A Zn atom (bonded to 4 O; 3.49 Å from the defect) at interstitial H (charge -1; as H on metal; nearest metals Zn at 1.8 Å, Ga at 1.8 Å, In at 2.1 Å, In at 2.7 Å and Zn at 3.1 Å) in amorphous InGaZnO4 was studied in DFT-r2SCAN (remark: not checked against measurements; a learned potential made the glass; usually not the lowest form at this charge; without the cell's charged background, about 0.2 eV higher per unit of positive charge; with the core hole its sign may differ), where its initial-state Zn 1s binding-energy shift (relative to its element's mean in the defect-free film) equals -0.02 eV and its initial-state Zn 1s binding-energy shift (relative to the same atom without the defect) equals -0.07 eV.
gas-phase negative ion formation via e⁻ + SiHFClBr → SiFClBr⁻ + H was studied in CCSD(T)//ωB97X-D3(BJ) (remark: not checked against measurements), where its thermochemical threshold energy at 0 K equals 1.10 eV.
Within transition-state theory on HSE06-D3(BJ)//r2SCAN+rVV10, HfI4 adsorbed on a full inhibitor layer of (dimethylamino)trimethylsilane (bound by SiMe3(NMe2) + H* → SiC3H9* + C2H7N; 2.5 per nm²) on a-HfO2 (6.7 OH/nm²) (A = 1.19 nm² per cell) (remark: not checked against measurements; one patch of a glass that a learned potential made; with estimated vibrations) is found to have a Arrhenius activation energy of molecular desorption (250 °C) of 1.58 eV, a log10 of the rate constant of molecular desorption in s⁻¹ (150 °C) of 0.1, a log10 of the rate constant of molecular desorption in s⁻¹ (250 °C) of 3.7 and a log10 of the rate constant of molecular desorption in s⁻¹ (350 °C) of 6.1.
Within RPBE//r2SCAN+rVV10, the reaction PH2* + H* → PH* + H2(g) (elimination from an adsorbed fragment; the group's H leaves with the other site's H, and its P atom bonds to that site) at neighbouring atoms of two dimers in one row (Ge-PH2 and Ge-H) on otherwise hydrogen-terminated Si(001) 2x1 surface (A = 2.36 nm² per surface cell) (remark: not checked against measurements) is found to have a reaction energy (to the separated products) of 1.11 eV, a reaction energy (to the adsorbed products, before desorption) of 1.13 eV and a desorption energy of the gaseous product of -0.02 eV.
Within rev-vdW-DF2, the elementary step CCHCHCHCC* + * → CCHCHCHC* + C* on Ru(0001) (remark: not checked against measurements) is found to have a reaction energy (each species adsorbed separately) of -0.71 eV.
Within DD-PBE0 on HSE06 geometries, V_Al-V_N in AlN (charge +1, spin 1/2, about C1 symmetry, nucleus: N with 3 Al at 1.79 to 1.82 Å, 3.4 Å from the atom with the most spin) (remark: the sign means little, as η is near 1) is found to have a quadrupole coupling eQVzz/h of ¹⁴N of -0.28 MHz.
Within r2SCAN on r2SCAN+rVV10 geometries, the reaction P-O + NH3 → P-NH2 + H-O of one molecule with one P-O bond in Si28B6P4O75 model of BPSG with three B and two P for every 14 Si (one representative bond, r = 1.57 Å, attacked atom P (neighbors O ×4), leaving atom O (neighbors P ×1, Si ×1, bond angle 138°)) (remark: not checked against measurements; the glass is a bond-switching model; other bonds change too) is found to have an energy of the molecule beside the bond before it reacts (relative to the free gas and the empty glass) of -0.23 eV.
Within DFT-r2SCAN, an extra Li atom in amorphous Na2Si2O5 (charge +1, mean over cells' lowest sites) (remark: this method missed its lab check; a learned potential made the glass) is found to have a distance from Li to its nearest atom of 1.86 Å.
initially bare Mo(100), after adsorbing 1.3 Cl per nm² (0.79 nm² cell) was studied in r2SCAN+rVV10 (remark: a rebuilt layer, which a real surface needn't reach; r2SCAN+rVV10's magnetism here may be an artefact), where its mean Bader charge (added Cl bonded to 2 Mo) equals -0.66 e and its mean Cl-Mo bond length (added Cl bonded to 2 Mo) equals 2.495 Å.
Mn_i in InP was studied in r2SCAN+rVV10 (remark: a lower state may be missing), where its unpaired electrons (charge +2) equals 5, its unpaired electrons (charge +1) equals 4, its local moment on the Mn atom (charge +2, in its PAW sphere) equals 4.13 μB and its local moment on the Mn atom (charge +1, in its PAW sphere) equals 3.65 μB.
the aqueous reaction of water with the Al2O3 model cluster Al(OH)2(H2O)-OAl(OH)2(H2O) that breaks the Al–O bond (hydrolyzed in pure water, 3 more waters included explicitly) was studied in B3LYP-D4/C-PCM (remark: this method missed its lab check; the metal has fewer neighbors than in many solids, so may react far more easily than its film; the metal may hold too few waters; ωB97M-V's barriers on metals are below measured ones; forms with a further bridge, which can be much lower, were left out), where its Gibbs energy rise at 25 °C (between the two points that set ωB97M-V's barrier) equals 32.1 kJ/mol.
the reaction [TaO(OH)3(H2O)2] + C4H6O6 ⇌ [Ta(C4H4O6)(OH)3(H2O)] + 2 H2O in aqueous solution (ligand, in any protonation state: L-tartrate) was studied in r2SCAN-D4/SMD//B3LYP-D4 with 12 explicit outer waters (remark: not checked against measurements, and ωB97M-V/SMD's mean absolute error on binding constants is 1.8 log units), where its log10 of the equilibrium constant at 25 °C equals 6.4.
Within DFT-r2SCAN, an In atom (with a share of the trapped electrons; neighbours O at 2.03, 2.23, 2.25, 2.25 and 2.30 Å; nearest metal Zn at 2.79 Å; 2.03 Å from the defect) at an O vacancy (charge 0; the missing O was bonded to 3 In and 1 Zn; nearest metals Zn at 1.6 Å, In at 2.0 Å, In at 2.2 Å, In at 2.4 Å and In at 3.6 Å) in amorphous In-Ga-Zn-O (In:Ga:Zn = 5:1:3) (remark: a learned potential made the glass; it may ionize in a larger cell) is found to have a gain of s electrons in the atom's sphere (relative to the same atom without the defect) of 0.06.
rocksalt Al0.67Sc0.33N with O on 6.25% of the anion sites and compensating vacancies on 2.08% of the cation sites (unstressed, disorder represented by a single Al31Sc16N45O3 quasirandom cell) was studied in DFT (LDA) (remark: the same calculation in r2SCAN+rVV10 missed its lab check), where its energy relative to the wurtzite phase equals -3.3 meV per formula unit.
Within transition-state theory on ωB97M-V//r2SCAN+rVV10 with a CCSD(T) cluster correction, the reaction N-SiHCl2* + NH3 → N-SiHCl(NH2)* + HCl (co-reactant's ligand exchange; following N-H* + SiHCl3 → N-SiHCl2* + HCl; the grafted Si is bonded to one NH of the surface) on β-Si3N4(0001) with 6.0 surface NH2 and 6.0 surface NH species per square nanometre (A = 1.50 nm² per surface cell) (remark: r2SCAN+rVV10 missed its lab check on barriers; the products lie above the transition state) is found to have a log10 of the rate constant of crossing the barrier in s⁻¹ (from the adsorbed state, 300 °C) of 10.9.
An O atom (neighbours Zn at 1.95 Å (which has 4 O), Zn at 1.96 Å (4 O), Zn at 1.96 Å (3 O), Zn at 2.08 Å (4 O); 2.51 Å from the defect) at interstitial H (charge 0; as H on metal; nearest metals Zn at 1.7 Å, Zn at 1.7 Å, Zn at 2.4 Å, Zn at 2.7 Å and Zn at 2.8 Å) in amorphous ternary oxide containing indium and zinc in a mole ratio of 1 to 5 was studied in DFT-r2SCAN (remark: a learned potential made the glass; this form is never the stable one in HSE06), where its net s spin on the atom (in its PAW sphere) equals 0.002 electrons and its net p spin on the atom (in its PAW sphere) equals 0.063 electrons.